formula  space group  theory  result
TiTaNbRh  P4mm  r2SCAN  dNN(Ta–Rh) 2.75 angstrom; dNN(Ti–Rh) 2.76 angstrom; dNN(Ti–Nb) 2.77 angstrom
Sn₃Pt₅Ba  Cmcm, orthorhombic  r2SCAN  dNN(Pt–Sn) 2.58 angstrom; dNN(Ba–Pt) 3.67 angstrom
NiGdSb₂  P4/nmm, tetragonal  r2SCAN  dNN(Ni–Sb) 2.53 angstrom; dNN(Sb–Sb) 3.07 angstrom; dNN(Gd–Ni) 3.16 angstrom
PaPb₂Ag₃Se₆  C2/m, monoclinic  r²SCAN+rVV10  dNN(Ag–Se) 2.73 angstrom; dNN(Pa–Se) 2.77 angstrom; dNN(Pb–Se) 3.01 angstrom
Pd₂Sr₂Sb  C2/c, monoclinic  r²SCAN+rVV10  dNN(Pd–Sb) 2.75 angstrom; dNN(Sr–Pd) 3.12 angstrom
Mn₂AgI₆  P3̄1m, trigonal  r²SCAN+U+rVV10  dNN(Mn–I) 2.87 angstrom; dNN(Ag–I) 2.98 angstrom
LiCe2CuO2Se2  P-4m2  r2SCAN  dNN(Ce–O) 2.35 angstrom; dNN(Cu–Se) 2.50 angstrom; dNN(Li–Se) 2.50 angstrom
FeK₂F₅  Pnma, orthorhombic  r²SCAN+U  dNN(Fe–F) 1.89 angstrom; dNN(K–F) 2.61 angstrom
NbMnRhGa  F-43m  r2SCAN  dNN(Mn–Ga) 2.68 angstrom; dNN(Nb–Mn) 2.68 angstrom; dNN(Nb–Rh) 2.68 angstrom
AuPd₃Sr₂Si₄  P4̄m2, tetragonal  r2SCAN  dNN(Si–Si) 2.46 angstrom; dNN(Pd–Si) 2.48 angstrom; dNN(Au–Si) 2.54 angstrom; dNN(Sr–Pd) 3.29 angstrom
Bi₂InCa  P4/mmm, tetragonal  r²SCAN+rVV10  dNN(Ca–Bi) 3.41 angstrom; dNN(In–Bi) 3.41 angstrom
Rh₁₂Mg₂As₇  P6̄, hexagonal  r2SCAN  dNN(Rh–As) 2.34 angstrom; dNN(Mg–Rh) 3.01 angstrom